crystal & space group & system & method & result \\
\hline
Gd$_{2}$Th$_{2}$UO$_{10}$ & C2/m, monoclinic & - & HSE06 & calculated smallest direct gap 3.47 eV \\
CdInBr$_{3}$ & Pnma, orthorhombic & - & G0W0@r2SCAN, before the exciton & calculated G0W0 band gap without excitonic effects 3.55 eV \\
Ba$_{4}$Ag$_{3}$Si$_{20}$ & R3c, rhombohedral & (10$\bar{1}$1) surface & r²SCAN & specific surface energy 0.9 J m-2 \\
CrZr$_{30}$TiO$_{15}$N$_{33}$ & P1, triclinic & neutral N vacancy (V$_{\mathrm{N}}$), under nitrogen-rich conditions & r²SCAN & ΔE$_{f}$ 0.4 eV \\